| compound | system | functional | remark | ΔE_r for forming the adsorbed products from the non-interacting reactants [eV] |
|---|---|---|---|---|
| hydroxylated monoclinic HfO2(-111), with 2.3 terminal OH and 2.3 bridging OH per nm² | reaction MoOCl4 → MoOCl3* + Cl*, 1.31 nm² cell | rev-vdW-DF2//r²SCAN+rVV10 | not checked against measurements; other bonds change too | -2.27 |